Crystal & Theory & Remark & Energy required to break the bond at T = 0 K [eV] \\
\hline
the gas-phase dissociation MgCpCl → MgCl + Cp & r2SCAN-D4//ωB97X-D3(BJ) & not checked against measurements & 3.44 \\